crystal  symmetry  system  method  calculated electronic band gap [eV]
GaPd  Pm3̄m, cubic  -  r²SCAN  0.00
Pt₂Nb₂Sr  I4/mmm, tetragonal  -  LDA  0.00
CoW₂Ta₃  P4/mmm, tetragonal  cell parameters taken from Ta₃W₂Mo  HSE03  0.00
Nb₄SiGe₃Se₄  I4̄2m, tetragonal  -  optPBE-vdW  0.00